[G0W0 from r²SCAN + r²SCAN relaxation energies] Si-I, Zr_Si center (remark: not converged with the cell's size; less sure for a partly filled d or f shell; not checked against measurements): ε(+/0) − Ev = 0.15 eV
[rev-vdW-DF2] reaction Zn(N(CH3)2)(C2H5)* → Zn(C2H5)* + N(CH3)2* on Mo(110) (remark: this method missed its lab check; only an estimate, as no saddle converged): activation energy from the adsorbed reactant = 0.14 eV, ETS relative to the gas-phase reactant = -2.54 eV
[ωB97M(2)//PBE0-D3(BJ)] gas-phase reaction SiH2Cl2 + HF → SiH2FCl + HCl (remark: not checked against measurements; the barrier from the reactants' complex may be much higher): one-step barrier height in enthalpy at 298 K with respect to the free reactants = 106.5 kJ/mol
[optB88-vdW//rev-vdW-DF2] *CH3C(CH3)NCCH2 → *CH3C(CH2)NCCH2 + *H on CoSi2(111) (Si-terminated) (remark: not checked against measurements): reaction energy at infinite separation of the adsorbed species = 0.14 eV
[optB88-vdW//rev-vdW-DF2] C2H4 adsorbed on the (10-12) facet of NbSi2 with Si as the terminating layer (remark: the same calculation in rev-vdW-DF2 missed its lab check): adsorption energy E_ads (negative = bound) = -1.10 eV, formation energy referenced to gas-phase CH4 and H2 = 1.21 eV
[optB88-vdW//rev-vdW-DF2] CH3NH* dissociation into CH3* + NH* on the nitrogen-terminated (10-11) surface of ε-TaN (remark: the same calculation in rev-vdW-DF2 missed its lab check): activation energy from the adsorbed reactant = 1.33 eV
[transition-state theory on optB88-vdW//r²SCAN+rVV10] amorphous SiO2 with 4.1 OH/nm², reaction O-H* + HfCp(OMe)3 → O-Hf(C5H5)(OMe)2* + MeOH (HfCp(OMe)3 = (cyclopentadienyl)trimethoxohafnium), 1.45 nm² cell, gas at 10 Pa (remark: r2SCAN+rVV10 missed its lab check on sticking probabilities; one patch of a glass that a learned potential made; the slab has a lower form): Arrhenius activation energy Ea with the adsorbed state as initial state, T = 250 °C = 0.32 eV, log10 of the first-order rate constant for reaction of the adsorbed species, in s⁻¹, at 250 °C = 9.5, log10 of the reverse rate constant in s⁻¹ at 250 °C = 7.1, log10 of the reaction probability at 250 °C = 0.0
[r²SCAN+rVV10 on r²SCAN geometries] amorphous MgSiO3 with one added Cu atom, charge +1, Fermi level at mid-gap, mean over cells' lowest sites (remark: not checked against measurements; a learned potential made the glass; the glass settled further in some cells): dissolution energy relative to bulk Cu = 0.72 eV, dissolution energy with respect to a free Cu atom = -3.42 eV
[HSE06 on r²SCAN geometries] amorphous indium gallium zinc oxide with an atomic ratio of In:Ga:Zn = 5:1:6, O atom (bonded to 1 In and 3 Zn; 3.13 Å from the defect) at interstitial H (charge -1; as a hydroxyl; nearest metals Zn at 2.4 Å, Ga at 2.5 Å, Zn at 2.6 Å, In at 2.8 Å and In at 3.0 Å) (remark: such values missed their lab check; a learned potential made the glass; it may ionize in a larger cell; metals trap two of the electrons, and in HSE06 such forms are almost never as stable as charge +1): NQCC C_Q for ¹⁷O = -3.19 MHz
[HISS] a regular Si-O bond near the interface of SiO2 on Si0.75Ge0.25(001) strained to Si, 0.8 Å into the amorphous SiO2 from interface 1, total charge 0, reaction: Si-O + H2 → Si-H + H-O (remark: one path at one site in one model; not checked against measurements): energy of the initial state with respect to the neutral site plus free H2 = 0.01 eV, transition-state energy relative to the isolated neutral site and gas-phase H2 = 3.16 eV, EFS − E(site⁰) − E(H2, gas) = 2.37 eV
[r²SCAN-D4//ωB97X-D3(BJ)] ligand-exchange channel of the gas-phase PtCl2(CO)2 + SiH3N(CH3)2 reaction leading to Pt(N(CH3)2)Cl(CO)2 + SiH3Cl (remark: not checked against measurements): ΔH‡(298 K) relative to separated reactants on the singlet surface = 44.0 kJ/mol
[r²SCAN] glassy InGaZnO4, Zn atom (bonded to 4 O; 2.29 Å from the defect) at interstitial H (charge -1; as H on metal; nearest metals Ga at 1.5 Å, Zn at 2.3 Å, Ga at 2.5 Å, Ga at 2.9 Å and Zn at 3.0 Å) (remark: such values missed their lab check; a learned potential made the glass; the structure isn't a minimum in HSE06; usually not the lowest form at this charge): zinc-67 quadrupolar coupling C_Q = 12.8 MHz, electric field gradient asymmetry parameter = 0.31
[HSE06] Y3Al5O12 garnet, Ge_Y center (remark: this method missed its lab check): max. stable charge state q = 1 e, q_min (lowest stable charge state) = -1 e
[r²SCAN+rVV10] polar o-Hf0.5Zr0.5O2 with 3.12% of the cations replaced by Ca and 1.56% of the O sites left vacant as compensation, (001) film at -2% biaxial strain, one quasi-random Zr16Hf15CaO63 cell, lowest unconstrained path found for polarization reversal in 32 formula units: transition-state volume per cation = 32.96 Å3, calculated electronic band gap (at the transition state) = 4.17 eV
[harmonic transition-state theory on rev-vdW-DF2] SiBr2Cl_ads → SiBrCl_ads + Br_ads on silicon-terminated tetragonal WSi2(112) (remark: this method missed its lab check on barriers): log10(kf/s⁻¹) at 200 °C = 11.4, log10(kf/s⁻¹) at 300 °C = 11.6, log10(kf/s⁻¹) at 400 °C = 11.7, log10 of the site-normalized backward rate constant in s⁻¹ at unit coverages, 300 °C = 7.3
[rev-vdW-DF2] surface reaction Mo(NH3)F3(ads) → Mo(NH2)F3(ads) + H(ads) on the Mo/N-terminated (001) plane of β-Mo2N (remark: this method puts whole depositions too far uphill): reaction energy at infinite separation of the adsorbed species = -1.03 eV
[optB88-vdW//PBE0-D3(BJ)] gas-phase reaction Al(CH3CH(CH2)CH3)2(Me-amd) → Al(CH3CH(CH2)CH2)(Me-amd) + CH3CH(CH3)CH3, Me-amd: N,N'-dimethylacetamidinate (remark: the same calculation in ωB97M-V missed its lab check on main-group barriers): activation enthalpy ΔH‡ at 298 K, one step = 227.0 kJ/mol
[optB88-vdW//rev-vdW-DF2] reaction NH3* + I* → NH2* + HI* on Si-terminated ZrSi2(021) (axes c < a < b) (remark: the same calculation in rev-vdW-DF2 missed its lab check): activation energy relative to the separately adsorbed reactants = 1.41 eV
[HSE06] beta-Ga2O3 (space group C2/m), Os_Ga center, in its lowest form at each charge (remark: the supercell may bias an open shell's anisotropy; not checked against measurements): lowest of the three principal elastic dipole components, charge +1, Fermi level pinned to the VBM (positive = lattice dilation) = 2.1 eV, elastic dipole P_mid (intermediate eigenvalue, positive for outward expansion of the crystal), charge +1, EF = VBM = 3.5 eV, most positive principal value of the elastic dipole tensor for charge state +1, Fermi level pinned at the VBM (positive for an expansive defect) = 6.3 eV
[RPBE//rev-vdW-DF2] reaction H2* → 2 H* on Ru(0001) precovered with 0.6 cymene per nm², 1.59 nm² cell, cymene: p-cymene (remark: the clean surface's cell may differ in width): change in transition-state energy from the clean surface, with both energies relative to the gas = 0.04 eV
[HSE06 on r²SCAN+rVV10 geometries] scandium-doped wurtzite GaN (50% of cation sites), (0001) film at +2% biaxial strain, one quasi-random Ga24Sc24N48 cell, lowest unconstrained path found for polarization reversal in 48 formula units (remark: not checked against measurements): ferroelectric switching barrier = 44.3 meV per formula unit
[ωB97M-V//r²SCAN+rVV10] otherwise H-covered Si(001)-2×1, reaction Br* + H* → HBr(g) (recombinative desorption) at the two atoms of one dimer (Ge-Br and Ge-H), 2.36 nm² cell (remark: not checked against measurements): reaction energy with products at infinite separation = 2.48 eV, reaction energy ΔE before by-product desorption, products adsorbed = 2.04 eV, ΔE_des of the gaseous product = 0.44 eV
[optB88-vdW//r²SCAN+rVV10] amorphous Al2O3 with 7.2 OH per nm², reaction [C6H6N]* + Mo(NtBu)2(NMe2)2 → NMe2* + [C6H6N]Mo(NtBu)2(NMe2) (Mo(NtBu)2(NMe2)2 = bis(tert-butylimido)bis(dimethylamido)molybdenum) at a full inhibitor layer of aniline (bound by aniline + OH* → C6H6N* + H2O; 4.5 per nm²), 1.11 nm² cell (remark: not checked against measurements; a surface atom is drawn up, over an unknown barrier; one patch of a glass that a learned potential made; the slab has a lower form): reaction energy from the separated reactants to the separated products = 3.37 eV
[HSE06] amorphous indium zinc oxide (2:1 In:Zn) with one O replaced by N, at an O site originally bonded to In at 2.05 Å, In at 2.11 Å, In at 2.13 Å (remark: a learned potential made the glass; not checked against measurements, and a related check on crystals missed; one site in one model): ΔE for filling V_O with ½N2 (q = 0 → -1, EF = E_CBM, negative if favorable) = 0.99 eV, ΔE for filling V_O with ½N2 (q = +2 → -1, EF = E_CBM, negative if favorable) = 1.32 eV